Computed values

An In atom (with a share of the trapped electrons; neighbours O at 2.11, 2.12, 2.22 and 2.41 Å; nearest metal In at 2.88 Å; 4.34 Å from the defect) at interstitial H (charge -1; as a hydroxyl; nearest metals Ga at 2.5 Å, Zn at 2.5 Å, In at 2.6 Å, In at 2.6 Å and Zn at 3.3 Å) in a-InGaZnO₄ cooled at a rate of 3 × 10¹² K/s was studied in HSE06 on r2SCAN geometries (remark: such values missed their lab check, which had only other elements; a learned potential made the glass; it may ionize in a larger cell; metals trap two of the electrons, and in HSE06 such forms are almost never as stable as charge +1), where its quadrupole coupling C_Q of ¹¹⁵In equals -285 MHz and its field-gradient asymmetry η equals 0.52.
Within r²SCAN, an In atom (bonded to 4 O; to 5 O without the defect; 2.49 Å from the defect) at an O vacancy holding two H (charge +2; as one H on metal and a hydroxyl; the missing O was bonded to 3 In and 1 Ga; nearest metals Ga at 1.8 Å, In at 2.3 Å, In at 2.5 Å, In at 2.5 Å and Ga at 3.6 Å) in amorphous indium gallium zinc oxide with an atomic ratio of In:Ga:Zn = 2:1:2 (remark: such values missed their lab check, which had only other elements; a learned potential made the glass; the sign means little, as η is near 1) is found to have a quadrupole coupling C_Q of ¹¹⁵In of -252 MHz and a field-gradient asymmetry η of 0.94.
Within r²SCAN, an In atom (bonded to 5 O and 1 H; to 5 O without the defect; 1.88 Å from the defect) at interstitial H (charge -1; as H on metal; nearest metals In at 1.9 Å, In at 1.9 Å, Ga at 2.7 Å, Ga at 2.8 Å and Ga at 3.3 Å) in a-InGaO (In:Ga = 1:2) (remark: such values missed their lab check, which had only other elements; a learned potential made the glass; usually not the lowest form at this charge) is found to have a quadrupole coupling C_Q of ¹¹⁵In of 227 MHz and a field-gradient asymmetry η of 0.64.
Within r²SCAN, an In atom (bonded to 5 O at 2.04 to 2.25 Å) in amorphous In-Ga-Zn oxide (In:Ga:Zn = 10:1:1) (defect-free, quenched sample 4) (remark: such values missed their lab check, which had only other elements; a learned potential made the glass) is found to have a quadrupole coupling C_Q of ¹¹⁵In of 390 MHz and a field-gradient asymmetry η of 0.29.
Within LAK on r2SCAN geometries, an In atom (bonded to 5 O at 2.09 to 2.23 Å) in a-InZnO (In:Zn = 1:3) (defect-free quenched configuration #2) (remark: such values missed their lab check, which had only other elements; a learned potential made the glass) is found to have a quadrupole coupling C_Q of ¹¹⁵In of 260 MHz.
Within HSE06 on r2SCAN geometries, an In atom (bonded to 5 O; 3.09 Å from the defect) at interstitial H (charge +1; as a hydroxyl; nearest metals Zn at 2.4 Å, In at 2.6 Å, Ga at 2.6 Å, In at 2.8 Å and In at 3.1 Å) in amorphous indium gallium zinc oxide with an atomic ratio of In:Ga:Zn = 5:1:3 (remark: such values missed their lab check, which had only other elements; a learned potential made the glass) is found to have a quadrupole coupling C_Q of ¹¹⁵In of 229 MHz.
An In atom (bonded to 6 O; 3.92 Å from the defect) at an O vacancy (charge 0; the missing O was bonded to 2 In and 1 Ga; nearest metals In at 1.6 Å, In at 1.8 Å, Ga at 2.8 Å, In at 3.2 Å and In at 3.9 Å) in amorphous indium gallium zinc oxide with an atomic ratio of In:Ga:Zn = 4:1:1 was studied in r²SCAN (remark: such values missed their lab check, which had only other elements; a learned potential made the glass; includes a lasting rearrangement of the glass), where its quadrupole coupling C_Q of ¹¹⁵In equals 241 MHz and its field-gradient asymmetry η equals 0.73.
An In atom (bonded to 6 O; 3.71 Å from the defect) at an O vacancy (charge 0; the missing O was bonded to 2 In and 1 Ga; nearest metals Ga at 1.6 Å, In at 1.9 Å, In at 2.6 Å, In at 3.5 Å and In at 3.7 Å) in amorphous indium gallium zinc oxide with an atomic ratio of In:Ga:Zn = 3:1:1 was studied in r²SCAN (remark: such values missed their lab check, which had only other elements; a learned potential made the glass; it may ionize in a larger cell), where its quadrupole coupling C_Q of ¹¹⁵In equals -242 MHz and its field-gradient asymmetry η equals 0.25.
An In atom (bonded to 6 O at 2.07 to 2.34 Å) (the higher in coupling of 2 such) in amorphous In2O3 (defect-free, quenched sample 1) was studied in LAK on r2SCAN geometries (remark: such values missed their lab check, which had only other elements; a learned potential made the glass), where its quadrupole coupling C_Q of ¹¹⁵In equals 244 MHz.
An In atom (bonded to 6 O at 2.12 to 2.57 Å) in amorphous indium gallium zinc oxide with an atomic ratio of In:Ga:Zn = 1:1:4 (defect-free quenched configuration #4) was studied in HSE06 on r2SCAN geometries (remark: such values missed their lab check, which had only other elements; a learned potential made the glass), where its quadrupole coupling C_Q of ¹¹⁵In equals 248 MHz.
An In atom (bonded to 6 O at 2.07 to 2.49 Å) in amorphous indium gallium zinc oxide with an atomic ratio of In:Ga:Zn = 3:1:2 (defect-free quenched configuration #3) was studied in LAK on r2SCAN geometries (remark: such values missed their lab check, which had only other elements; a learned potential made the glass), where its quadrupole coupling C_Q of ¹¹⁵In equals 280 MHz.
Within r²SCAN, an In atom (bonded to 5 O; 2.23 Å from the defect) at an O vacancy (charge +2; the missing O was bonded to 3 In and 1 Zn; nearest metals Zn at 2.1 Å, In at 2.2 Å, In at 2.8 Å, In at 2.9 Å and Ga at 3.1 Å) in amorphous indium gallium zinc oxide with an atomic ratio of In:Ga:Zn = 2:1:1 (remark: such values missed their lab check, which had only other elements; a learned potential made the glass; includes a lasting rearrangement of the glass) is found to have a quadrupole coupling C_Q of ¹¹⁵In of 231 MHz and a field-gradient asymmetry η of 0.27.
Within r²SCAN, an In atom (with a share of the trapped electrons; neighbours O at 2.19, 2.28, 2.39 and 2.47 Å; nearest metal In at 2.80 Å; 2.52 Å from the defect) at interstitial H (charge -1; as a hydroxyl; nearest metals Zn at 2.2 Å, In at 2.5 Å, In at 2.6 Å, Ga at 2.7 Å and Zn at 2.7 Å) in amorphous In-Ga-Zn oxide (In:Ga:Zn = 2:2:1) (remark: such values missed their lab check, which had only other elements; a learned potential made the glass; metals trap two of the electrons, and in HSE06 such forms are almost never as stable as charge +1; includes a lasting rearrangement of the glass; the sign means little, as η is near 1) is found to have a quadrupole coupling C_Q of ¹¹⁵In of 279 MHz and a field-gradient asymmetry η of 0.89.
An In atom (bonded to 5 O at 2.08 to 2.23 Å) in amorphous In-Ga-Zn oxide (In:Ga:Zn = 4:2:3) (defect-free, quenched sample 2) was studied in r2SCAN with semicore states (remark: such values missed their lab check, which had only other elements; a learned potential made the glass), where its quadrupole coupling C_Q of ¹¹⁵In equals 100 MHz.
Within HSE06 on r2SCAN geometries, an In atom (bonded to 5 O; 3.62 Å from the defect) at an O vacancy (charge +2; the missing O was bonded to 1 In and 2 Zn; nearest metals In at 2.4 Å, Zn at 2.4 Å, Zn at 2.7 Å, In at 3.6 Å and In at 3.7 Å) in a-InZnO (In:Zn = 5:1) (remark: such values missed their lab check, which had only other elements; a learned potential made the glass) is found to have a quadrupole coupling C_Q of ¹¹⁵In of -64 MHz.
Within r²SCAN, an In atom (bonded to 5 O; to 6 O without the defect; 2.41 Å from the defect) at an O vacancy holding one H (charge -1; as H on metal; the missing O was bonded to 2 In and 2 Ga; nearest metals Ga at 2.0 Å, In at 2.2 Å, In at 2.4 Å, Ga at 2.5 Å and Ga at 3.3 Å) in a-InGaO (In:Ga = 3:1) (remark: such values missed their lab check, which had only other elements; a learned potential made the glass; it may ionize in a larger cell; metals trap two of the electrons, and in HSE06 such forms are almost never as stable as charge +1; includes a lasting rearrangement of the glass) is found to have a quadrupole coupling C_Q of ¹¹⁵In of 332 MHz and a field-gradient asymmetry η of 0.85.
Within r²SCAN, an In atom (bonded to 6 O at 2.10 to 2.44 Å) in amorphous indium gallium zinc oxide with an atomic ratio of In:Ga:Zn = 2:1:3 (defect-free quenched configuration #1) (remark: such values missed their lab check, which had only other elements; a learned potential made the glass) is found to have a quadrupole coupling C_Q of ¹¹⁵In of 357 MHz and a field-gradient asymmetry η of 0.25.
Within r²SCAN, an In atom (bonded to 7 O; 2.61 Å from the defect) at an O vacancy holding two H (charge +2; as one H on metal and a hydroxyl; the missing O was bonded to 1 In and 2 Ga; nearest metals Ga at 1.6 Å, In at 2.1 Å, Ga at 2.7 Å, Ga at 3.0 Å and In at 3.2 Å) in amorphous In-Ga oxide (In:Ga = 1:1) (remark: such values missed their lab check, which had only other elements; a learned potential made the glass) is found to have a quadrupole coupling C_Q of ¹¹⁵In of -207 MHz and a field-gradient asymmetry η of 0.47.